Calculated properties

diamond-cubic Ge (Fd-3m), C on Ge's site next to N on Ge's site, at the measured lattice, charge 0, spin 1/2, about C3v symmetry, nucleus: Ge with 4 Ge at 2.44 to 2.45 Å, 6.4 Å from the atom with the most spin, mean of 3 alike
functional: DD-PBE0 on HSE06 geometries
net spin on the atom (in its Voronoi cell): 0.010 electrons